| Formula | Case | Theory | ⁹¹Zr quadrupole coupling constant C_Q [MHz] | N↑ − N↓ in the atom's Voronoi cell [electrons] |
|---|---|---|---|---|
| monoclinic zirconium oxide | vacancy–La defect pair (V_{O}–La_{Zr}), charge +2, spin 1/2, on the O site with 3 Zr at a mean 2.09 Å, about C1 symmetry, nucleus: Zr with 7 O at 2.04 to 2.25 Å, 2.21 Å from the atom with the most spin | r²SCAN on HSE06 geometries | 24.9 | -0.013 |